Simulation summary

PBEsol on HSE06 bands + SOC predicts that cubic ordered Mg$_{0.75}$Zn$_{0.25}$O [No. 215] has an electron mobility at 300 K (mean over directions) of 184.5 cm²/(V s).

r2SCAN+D3(BJ) predicts that tetragonal ordered AuBr$_{0.5}$I$_{0.5}$ [No. 113] (under 0.5 GPa pressure) has a lattice constant a of 4.212 Å, a lattice constant c of 13.12 Å, a density of 8.570 g/cm³, a mean distance to the nearest neighbour of 2.519 Å, a shortest distance from Au to its first shell of neighbours of 2.488 Å and a longest distance from Au to its first shell of neighbours of 2.613 Å.

HSE06 hybrid DFT gives orthorhombic RuNi$_3$Mn$_2$Sc$_2$ [No. 69] a formation energy of -0.50 eV per atom.

GFN1-xTB (tight binding) predicts that rhombohedral ordered Ge$_{0.5}$Si$_{3.5}$C [No. 160] ((0001)-plane biaxial strain: -3%) has a volume of 17.2 Å³ per atom.